First-principles data

C2H5 adsorbed on the Al-terminated (110) surface of γ-TiAl by r2SCAN+rVV10//rev-vdW-DF2 (remark: the same calculation in rev-vdW-DF2 missed its lab check; the slab's lower magnetic state isn't used) => formation energy (against CH4(g) and H2(g)) 1.42 eV